When the reaction GeH4(g) + Cl* → GeH3* + HCl(g) (exchange with a surface group; the two bonds swap partners) at a surface Si atom on Cl-covered Si(111) (1.15 nm² cell) is calculated with transition-state theory on HSE06-D3(BJ)//r²SCAN+rVV10 (remark: not checked against measurements), the log10 of the rate of crossing the barrier in s⁻¹ (from the gas at 1 Torr, per free site, 400 °C) is -19.6, the log10 of the rate of crossing the barrier in s⁻¹ (from the gas at 1 Torr, per free site, 600 °C) is -14.3, the log10 of the rate of crossing the barrier in s⁻¹ (from the gas at 1 Torr, per free site, 800 °C) is -11.0 and the log10 of the rate of crossing the barrier in s⁻¹ (from the gas at 1 Torr, per free site, 1000 °C) is -8.7.
When the reaction O-H* + Si2Cl6 → O-SiCl3* + SiHCl3 (first ligand exchange; SiCl3 = trichlorosilyl) on α-cristobalite SiO$_2$(101) surface with 4.9 single silanol groups/nm² (1.63 nm² supercell) is calculated with transition-state theory on rev-vdW-DF2//r²SCAN+rVV10 (remark: r2SCAN+rVV10 missed its lab check on barriers; a higher saddle may lie on the way), the log10 of the rate of crossing the barrier in s⁻¹ (from the gas at 1 Torr, per free site, 100 °C) is -13.0, the log10 of the rate of crossing the barrier in s⁻¹ (from the gas at 1 Torr, per free site, 200 °C) is -10.3, the log10 of the rate of crossing the barrier in s⁻¹ (from the gas at 1 Torr, per free site, 300 °C) is -8.6, the log10 of the rate of crossing the barrier in s⁻¹ (from the gas at 1 Torr, per free site, 400 °C) is -7.3, the log10 of the rate constant of crossing the barrier in s⁻¹ (from the adsorbed state, 100 °C) is -6.8 and the log10 of the rate constant of crossing the barrier in s⁻¹ (from the adsorbed state, 200 °C) is -2.9.
We ran transition-state theory on rev-vdW-DF2//r²SCAN+rVV10 on the reaction PH3(g) → PH2* + H* (dissociative adsorption) at the two atoms of one dimer (bare Si and bare Si) on clean Ge(001)-(2×1) with its surface layer replaced by Si (2.56 nm² surface cell) (remark: r2SCAN+rVV10 missed its lab check on barriers) and found that its log10 of the rate of crossing the barrier in s⁻¹ (from the gas at 1 Torr, per free site, 500 °C) is 4.7, its log10 of the rate constant of crossing the barrier in s⁻¹ (from the adsorbed state, 300 °C) is 7.5, its log10 of the rate constant of crossing the barrier in s⁻¹ (from the adsorbed state, 400 °C) is 8.2 and its log10 of the rate constant of crossing the barrier in s⁻¹ (from the adsorbed state, 500 °C) is 8.8.